DFT results

Ru (space group Fm3̄m), in compression along [100], other stresses relaxed
functional: r²SCAN
remark: run without spin, though a magnetic state lies lower at the highest stress
volumetric strain (expansion positive) under 0.8% compressive strain: -0.3 %
volumetric strain (expansion positive) under 2% compressive strain: -0.7 %
volumetric strain (expansion positive) under 4% compressive strain: -1.3 %
volumetric strain (expansion positive) under 6% compressive strain: -2.0 %
volumetric strain (expansion positive) under 8% compressive strain: -2.5 %

titanium oxide TiO₂ (space group P4₂/mnm), rutile-type structure, in tension along [100], other stresses relaxed
functional: r²SCAN
remark: past the first instability in r2SCAN
volume change at 2.5% tensile strain: 0.6 %
volume change at 5% tensile strain: 1.2 %
volume change at 7.5% tensile strain: 1.9 %
volume change at 10% tensile strain: 2.7 %
volume change at 12.5% tensile strain: 3.6 %
volume change at 15% tensile strain: 4.6 %

titanium silicide Ti₅Si₃ (space group P6₃/mcm), Mn5Si3-type structure, in tension along [0001], other stresses relaxed
functional: r²SCAN
remark: run without spin, though a magnetic state lies lower at the highest stress
volume change at 1% tensile strain: 0.7 %
volume change at 2.5% tensile strain: 1.9 %
volume change at 5% tensile strain: 3.8 %
volume change at 7.5% tensile strain: 5.6 %

SiC (space group P63mc), 6H polytype, in shear on (10-10) along [-12-10], other stresses relaxed
functional: r²SCAN
volumetric strain at a shear strain of 1.4%: 0.0 %
volumetric strain at a shear strain of 3.5%: 0.0 %
volumetric strain at a shear strain of 7%: 0.0 %
volumetric strain at a shear strain of 10.5%: 0.0 %
volumetric strain at a shear strain of 14%: 0.0 %
volumetric strain at a shear strain of 17.5%: -0.1 %

cobalt silicide CoSi₂ (space group Fm3̄m), fluorite-type structure, in shear on (111) along [11-2], other stresses relaxed
functional: r²SCAN
volumetric strain at a shear strain of 1.4%: 0.0 %
volumetric strain at a shear strain of 3.5%: 0.0 %
volumetric strain at a shear strain of 7%: 0.2 %
volumetric strain at a shear strain of 10.5%: 0.4 %
volumetric strain at a shear strain of 14%: 0.8 %
volumetric strain at a shear strain of 17.5%: 1.2 %

AlN (space group F-43m), in shear on (111) along [11-2], other stresses relaxed
functional: r²SCAN
volumetric strain at a shear strain of 42%: -8.1 %

indium arsenide InAs (space group F4̄3m), in biaxial tension in (110), equal strains in the plane, free along its normal
functional: r²SCAN
change in volume when biaxially strained by 0.8%: 1.1 %
change in volume when biaxially strained by 2%: 2.7 %
change in volume when biaxially strained by 4%: 5.7 %
change in volume when biaxially strained by 6%: 8.8 %
change in volume when biaxially strained by 8%: 12.2 %
change in volume when biaxially strained by 10%: 15.6 %

W (space group Im3̄m), ordered alloy with Cd substituting for 1 of 16 W atoms, neutral W15Cd cell of symmetry Pm-3m, in tension along [100], other stresses relaxed
functional: r²SCAN
volume change at 15% tensile strain: 4.0 %
volume change at 17.5% tensile strain: 4.3 %
volume change at 18.8% tensile strain: 4.3 %
volume change at 20% tensile strain: 3.9 %